Computed values

Crystal; Case; Method; Remark; Result
bare (100) face of TiN; (3-aminopropyl)triethoxysilane adsorbed, 1.16 nm² cell, gas at 10 Pa; transition-state theory on r2SCAN+rVV10; "not checked against measurements; crowded by its periodic images"; log10 θ_mol,eq (fractional, non-reactive) at 250 °C 0.0
amorphous Si₃N₄ film surface with NH₂ and NH site densities of 4.3 and 4.3 nm⁻², respectively; thiophene adsorbed, 1.16 nm² cell, gas at 10 Pa; transition-state theory on r2SCAN+rVV10; "not checked against measurements; one patch of a glass that a learned potential made; the slab has a lower form"; log10 θ_mol,eq (fractional, non-reactive) at 250 °C -7.0
amorphous Al₂O₃ with 7.2×10¹⁴ OH/cm²; trimethylamine adsorbed, 1.11 nm² cell, gas at 10 Pa; transition-state theory on optB88-vdW//r2SCAN+rVV10; "not checked against measurements; one patch of a glass that a learned potential made; the slab has a lower form"; log10 θ_mol,eq (fractional, non-reactive) at 250 °C -0.5
amorphous TiO2 with 4.1 OH per nm²; tricarbonyl(cycloheptatriene)molybdenum adsorbed, 1.46 nm² cell, gas at 10 Pa; transition-state theory on optB88-vdW//r2SCAN+rVV10; "not checked against measurements; one patch of a glass that a learned potential made"; log10 θ_mol,eq (fractional, non-reactive) at 250 °C -3.9
methylated amorphous SiO₂ as a model for SiOCH, with 2.8 Si–CH₃ nm⁻² and 1.4 OH nm⁻²; "MoO2Cl2 adsorbed on a full inhibitor layer of (dimethylamino)trimethylsilane (bound by SiMe3(NMe2) + H* → SiC3H9* + C2H7N; 0.7 per nm²), 1.45 nm² cell, gas at 10 Pa"; transition-state theory on ωB97M-V//r2SCAN+rVV10; "not checked against measurements; one patch of a glass that a learned potential made; the slab may have a lower form; with estimated vibrations"; log10 θ_mol,eq (fractional, non-reactive) at 400 °C -9.7
clean W(110) surface; "tetrakis(ethylmethylamido)hafnium adsorbed on a full inhibitor layer of acetic acid (bound by AcOH → C2H3O2* + ½ H2; 7.4 per nm²), less one molecule per cell,, 1.48 nm² cell, gas at 10 Pa"; transition-state theory on optB88-vdW//r2SCAN+rVV10; "not checked against measurements; with estimated vibrations"; log10 θ_mol,eq (fractional, non-reactive) at 250 °C -9.9
bare Mo(110); "MoCl5 adsorbed on a full inhibitor layer of isopropanol (bound by iPrOH → C3H7O* + ½ H2; 3.9 per nm²), 1.54 nm² cell, gas at 10 Pa"; transition-state theory on rev-vdW-DF2//r2SCAN+rVV10; "not checked against measurements; the inhibitors move aside, over an unknown barrier; with estimated vibrations"; log10 θ_mol,eq (fractional, non-reactive) at 400 °C 0.0
clean Pt(111) surface; "tricarbonyl(trimethylenemethane)ruthenium adsorbed on a full inhibitor layer of aniline (bound by aniline → aniline*; 1.8 per nm²), less one molecule per cell,, 1.67 nm² cell, gas at 10 Pa"; transition-state theory on rev-vdW-DF2//r2SCAN+rVV10; "not checked against measurements; with estimated vibrations"; log10 θ_mol,eq (fractional, non-reactive) at 250 °C 0.0
amorphous HfO₂ with 6.7×10¹⁴ OH/cm²; "tetrakis(tert-butoxo)hafnium adsorbed on a full inhibitor layer of ethanol (bound by EtOH + OH* → C2H5O* + H2O; 5.9 per nm²), 1.19 nm² cell, gas at 10 Pa"; transition-state theory on optB88-vdW//r2SCAN+rVV10; "not checked against measurements; crowded by its periodic images; one patch of a glass that a learned potential made; with estimated vibrations"; log10 θ_mol,eq (fractional, non-reactive) at 250 °C -3.9
clean Ru(0001) surface; "tetrakis(tert-butoxo)hafnium adsorbed on a full inhibitor layer of butanal (bound by butanal → C4H7O* + ½ H2; 3.8 per nm²), 1.57 nm² cell, gas at 10 Pa"; transition-state theory on rev-vdW-DF2//r2SCAN+rVV10; "not checked against measurements; with estimated vibrations"; log10 θ_mol,eq (fractional, non-reactive) at 250 °C -9.1
H/Si(100)-(2×1) at one H per dimer atom; acetic acid adsorbed, 1.18 nm² cell, gas at 10 Pa; transition-state theory on r2SCAN+rVV10; not checked against measurements; log10 θ_mol,eq (fractional, non-reactive) at 250 °C -8.9
amorphous Ta2O5 with 4.7 OH per nm²; "H2 adsorbed on a full inhibitor layer of acetic acid (bound by AcOH + OH* → C2H3O2* + H2O; 3.9 per nm²), 1.27 nm² cell, gas at 10 Pa"; transition-state theory on HSE06-D3(BJ)//r2SCAN+rVV10; "r2SCAN+rVV10 missed its lab check on layers' densities and losses; one patch of a glass that a learned potential made; the reference surface relaxed to a lower form; the slab has a lower form"; log10 θ_mol,eq (fractional, non-reactive) at 250 °C -7.5
Cu₂O(100) slab with 5.6 bridge-bonded OH per nm² (native Cu oxide model); tetrakis(dimethylamido)molybdenum adsorbed, 1.43 nm² cell, gas at 10 Pa; transition-state theory on rev-vdW-DF2//r2SCAN+rVV10; not checked against measurements; log10 θ_mol,eq (fractional, non-reactive) at 250 °C -6.3
bare C54-TiSi2(001); bis(cyclopentadienyl)ruthenium adsorbed, 1.57 nm² cell, gas at 10 Pa; transition-state theory on optB88-vdW//r2SCAN+rVV10; "not checked against measurements; includes a rearrangement of the surface; the adsorbed molecule has a nearly broken bond; the slab has a lower form"; log10 θ_mol,eq (fractional, non-reactive) at 250 °C 0.0
4H-SiC(0001), with one H on each top Si atom; aniline adsorbed, 0.98 nm² cell, gas at 10 Pa; transition-state theory on r2SCAN+rVV10; "not checked against measurements; on the hexagonally stacked one of this polytype's two terraces"; log10 θ_mol,eq (fractional, non-reactive) at 250 °C -8.6
bare Cu(111); "tetrakis(ethylmethylamido)hafnium adsorbed on a full inhibitor layer of pyridine (bound by pyridine → C5H4N* + ½ H2; 4.7 per nm²), less one molecule per cell,, 1.48 nm² cell, gas at 10 Pa"; transition-state theory on optB88-vdW//r2SCAN+rVV10; "not checked against measurements; with estimated vibrations"; log10 θ_mol,eq (fractional, non-reactive) at 250 °C -4.9